| Crystal | Space group | System | Functional | Remark | Result |
|---|---|---|---|---|---|
| wurtzite AlN | P6₃mc, no. 186 | sodium on the aluminum site | r2SCAN | - | distance from the Na atom to its nearest neighbour, N (charge -1) 2.16 Å; displacement of the Na atom from the lattice site (charge -1) 0.05 Å |
| α-Si₃N₄ | - | sodium on the silicon site, Wyckoff position 6c, coordinated by 4 N at an average distance of 1.74 Å | r2SCAN | this charge state isn't settled | distance from the Na atom to its nearest neighbour, N (charge +3) 2.33 Å; displacement of the Na atom from the lattice site (charge +3) 2.78 Å; distance from the Na atom to its nearest neighbour, N (charge 0) 2.26 Å; displacement of the Na atom from the lattice site (charge 0) 2.09 Å; distance from the Na atom to its nearest neighbour, N (charge -1) 2.26 Å; displacement of the Na atom from the lattice site (charge -1) 1.96 Å |